Q: What does vdW-DF2 give for PtPdNa2K2As4 (C2/m, no. 12)?
A: The average volume per atom is 27 Å³ per atom.

Q: What does DFT-LDA give for ZrRb2BrCl5 (I4mm, no. 107)?
A: The average volume per atom is 27 Å³ per atom.

Task: estimate the GGA-PBEsol result for Cs2SnPbSe6 (cesium tin lead selenide) (P1, no. 1).
Answer: average volume per atom 35 Å³ per atom

Q: What does EAM (force field) give for Ti4Ag3 (I4/mmm)?
A: The average volume per atom is 18 Å³ per atom.

Q: What does GGA-PBEsol give for Sn2GeSi2C (Cm, no. 8)?
A: The average volume per atom is 20 Å³ per atom.

Task: estimate the EAM (force field) result for the Ti-Co-Ni compound TiCo4Ni4 (I4/mmm, no. 139).
Answer: average volume per atom 12 Å³ per atom

Task: estimate the GGA-PBEsol result for Lu2Au2Sn (P42/mnm).
Answer: average volume per atom 21 Å³ per atom

Task: estimate the GGA-PBEsol result for L12 triiron aluminide (Pm-3m, no. 221).
Answer: average volume per atom 12 Å³ per atom

Q: What does GGA-PBEsol give for Co2Pt3Ni (P1)?
A: The average volume per atom is 13 Å³ per atom.

Task: estimate the Stillinger-Weber (force field) result for ordered Cd0.5Hg0.5S (Pna2_1, no. 33).
Answer: average volume per atom 25 Å³ per atom

Q: What does r2SCAN+D3(BJ) give for TiS2I2 (C2/m)?
A: The average volume per atom is 29 Å³ per atom.

Task: estimate the GGA-PBEsol result for Au2BaGeS2Se2 (P2_12_12, no. 18).
Answer: average volume per atom 26 Å³ per atom